{"compound": "CsRbCu4F12", "space_group": "C2", "method": "r2SCAN+U+rVV10", "ΔEf [eV per atom]": -2.09}
{"compound": "Mn3CoSb5", "space_group": "P3m1", "method": "r2SCAN+rVV10", "remark": "the magnetic order is undecided", "highest magnetic moment on any atom [Bohr magnetons]": 3.86, "volume magnetization μ0M [T]": 0.72, "absolute value of the spin polarization at EF [%]": 21, "FM stabilisation energy against the most favourable competing order [meV per magnetic atom]": 0.0}